| Compound | Symmetry | Method | Largest spin moment within a sphere [μB] |
|---|---|---|---|
| triclinic C10H10CuN2O4 | P-1 | r2SCAN+rVV10 | 0.66 |
| trigonal GaFeMoC | P-3m1 | r2SCAN | 1.83 |
| tetragonal AuPdV3 | I4mm | r2SCAN | 1.40 |
| trigonal CrLiRb2Br6 | P-3m1 | r2SCAN+U+rVV10 | 2.90 |